Within DFT (r2SCAN), MgTi2O2(PO4)2 in P21/c is found to have a formation energy from the elements of -2.94 eV/atom.
Within DFT (r2SCAN), tetragonal MgBe$_{35}$(CN$_{2}$)$_{36}$ in I$\bar{4}$2m is found to have a formation energy from the elements of -0.54 eV/atom.
Within DFT (r2SCAN), monoclinic Ca$_{2}$Hf$_{3}$O$_{8}$ (calcium hafnium oxide) in C2/m is found to have a formation energy from the elements of -3.63 eV/atom.
monoclinic KCu$_{3}$Te$_{2}$ (potassium copper telluride) in C2/m was studied in r²SCANh, where its formation energy from the elements equals -0.47 eV/atom.
Within r²SCANh, cubic Mg$_{3}$Hg$_{12}$RuS$_{16}$ (magnesium mercury ruthenium sulfide) in I$\bar{4}$3m is found to have a formation energy from the elements of -0.46 eV/atom.
Within r²SCAN+rVV10, tetragonal Zn$_{3}$Sb$_{2}$ (zinc antimonide) in P4$_{2}$/nmc is found to have a formation energy from the elements of 0.00 eV/atom. Experimentally, Zn3Sb2 (phase not stated) has a formation enthalpy of -30.5 kJ/mol (298 K).
hexagonal BaAu$_{2}$ intermetallic in P6/mmm was studied in DFT (r2SCAN), where its formation energy from the elements equals -0.82 eV/atom.
Within DFT (r2SCAN), β-Au$_{2}$Al is found to have a formation energy from the elements of -0.32 eV/atom. Experimentally, Au2Al (γ) has a formation enthalpy of -104.7 kJ/mol.